Within ωB97X-D3(BJ), the gas-phase abstraction Cu(hfac)(vtms) + CH3 → Cu(Si(CH2)(CH3)2(CHCH2))(hfac) + CH4 (hfac: hexafluoroacetylacetonate, vtms: vinyltrimethylsilane, SiC5H12) is found to have a d(C-H) for the reacting bond of reactant 1 of 1.10 angstrom, a Mayer bond order of the first reactant's reacting carbon–hydrogen bond of 0.92, a net charge on the Cu atom in reactant 1 by Hirshfeld partitioning of 0.46 e and a Hirshfeld charge of the reaction-site C atom in the first reactant of -0.23 e.